First-principles data

| Crystal | Symmetry | Functional | Bulk modulus [GPa] |
|---|---|---|---|
| Ru₂Ga₂Ge | P-3m1, #164 | PBEsol | 173 |
| NaBeAs | P4/nmm, #129 | PBEsol | 48 |